Computed values

We ran r2SCAN+rVV10 on Ca and Hf co-doped wurtzite GaN (25% and 25% of cation sites, respectively) (stress-free, one quasi-random Ga24Ca12Hf12N48 cell) (remark: not checked against measurements) and found that its static permittivity perpendicular to c (at fixed strain) is 11.09 and its static permittivity along c (at fixed strain) is 13.76. We ran r2SCAN+rVV10 on wurtzite Al0.83Sc0.17N with Gd on 12.5% of the cation sites (stress-free, one quasi-random Al34Sc8Gd6N48 cell) and found that its static permittivity perpendicular to c (at fixed strain) is 9.78 and its static permittivity along c (at fixed strain) is 12.90.